Calculated properties

compound & symmetry & case & theory & remark & result & experiment \\
\hline
orthorhombic Ta$_{5}$VPtSb & #25 & - & SevenNet-l3i5 (machine-learned potential) & - & incompressibility 194 GPa & - \\
rhombohedral Y$_{3}$GaO$_{6}$ & #146 & - & CHGNet 0.3.0 (machine-learned potential) & without LO-TO splitting & ω$_{max}$(Γ) 608 cm⁻¹ & - \\
monoclinic zirconia & #14 & +1.5% shear strain between [010] and [100] & r2SCAN & - & average electron effective mass 1.57 m₀ & - \\
monoclinic ZrSeTe & #12 & - & rev-vdW-DF2 & - & atomic volume 28 Å3/atom & - \\
ReW2S2Se4 & P3m1 & - & TPSS & - & density of states within about 0.2 eV of the Fermi energy 0.256 states/eV per atom & - \\
cubic Rb$_{2}$SiH$_{6}$ & #225 & - & HSE06 & - & atomic volume 15 Å3/atom & - \\
hexagonal Ti$_{2}$AgAl$_{3}$ & #194 & - & HSE06 & doubtful: it includes the strain energy of another functional's geometry & formation energy -0.3 eV per atom & - \\
tetragonal TiNbPb$_{2}$As$_{2}$ & #99 & - & rev-vdW-DF2 & - & calculated band gap E$_{g}$ 0.0 eV & - \\
tetragonal CrCo$_{7}$ & #123 & +3% biaxial strain in the (001) plane, other dimensions held & PBEsol & doubtful & avg. NN distance r$_{NN}$ 2.480 Å; minimum first-shell distance around Co 2.480 Å; maximum first-shell Co–neighbour separation r$_{max}$ 2.524 Å & - \\
hexagonal LaCuGe & #187 & +1.5% biaxial strain in the (0001) plane & PBEsol+SOC & - & density of states within about 0.2 eV of the Fermi energy 0.639 states/eV per atom; average Fermi velocity 2.806 10⁵ m/s; E$_{strain}$ 5.498 meV per atom; average in-plane stress (tensile positive) 2.703 GPa & - \\
trigonal CoAuSn$_{2}$ & #164 & - & vdW-DF & - & θ$_{D}$ from elastic constants 220.0 K & - \\
tetragonal Sr$_{2}$NiO$_{3}$F & #129 & - & PET-OMat-S (machine-learned potential) & - & G$_{H}$ 45.63 GPa; Hill Young's modulus E$_{H}$ 117.3 GPa; second-order elastic constant C$_{11}$ 162.7 GPa; second-order elastic constant C$_{12}$ 54.81 GPa; second-order elastic constant C$_{13}$ 60.37 GPa; second-order elastic constant C$_{33}$ 144.6 GPa & - \\
tetragonal YLuK$_{2}$F$_{8}$ & #123 & - & r2SCAN & doubtful: it includes the strain energy of another functional's geometry & formation energy -4.0 eV per atom & - \\
rhombohedral KScSeTe & #160 & - & MN12-SX & - & calculated band gap E$_{g}$ 1.9 eV & - \\
hexagonal ScV$_{2}$B$_{6}$ & #191 & P6/mmm order with 50% unlike pairs & HSE06 & - & calculated band gap E$_{g}$ 0.0 eV & - \\
cubic Ag$_{9}$NTe$_{3}$ & #221 & - & WC & - & density of states within about 0.4 eV of the Fermi energy 0.269 states/eV per atom; G$_{H}$ 9.90 GPa; Hill Young's modulus E$_{H}$ 28.52 GPa; second-order elastic constant C$_{11}$ 88.60 GPa; second-order elastic constant C$_{12}$ 76.16 GPa; second-order elastic constant C$_{44}$ 13.50 GPa & - \\
orthorhombic aluminum selenide & #33 & at 3 GPa & PBE0 & - & calculated minimum direct band gap 2.539 eV & Al2Se3 (wurtzite, P63mc) at ambient pressure: band gap = 3.1 eV (298 K) \\
hexagonal Pb$_{3}$Si$_{3}$N$_{8}$ & #174 & - & PET-MAD-S 1.6 (machine-learned potential) & - & atomic volume 14 Å3/atom & - \\
orthorhombic Sr$_{2}$IrRhZn$_{4}$ & #38 & +2.25% shear strain between [001] and [100] & r2SCAN & - & density of states within about 0.2 eV of the Fermi energy 0.481 states/eV per atom; E$_{strain}$ 0.528 meV per atom; shear stress 0.355 GPa & - \\
monoclinic MgTaVO$_{6}$ & #8 & - & PBEsol & - & atomic volume 12 Å3/atom & - \\
orthorhombic Na$_{2}$SiAsP & #46 & - & LAK & doubtful: it includes the strain energy of another functional's geometry & formation energy -0.5 eV per atom & - \\
monoclinic PbScAuSe$_{3}$ & #11 & - & r2SCAN & - & average electron effective mass 0.28 m₀ & - \\
CaLa2HfO6 & R-3 & - & vdW-DF-cx & - & formation energy -3.7 eV per atom & - \\
orthorhombic Fe$_{7}$Co & #47 & - & PET-OMat-S (machine-learned potential) & without LO-TO splitting & ω$_{max}$(Γ) 308 cm⁻¹ & - \\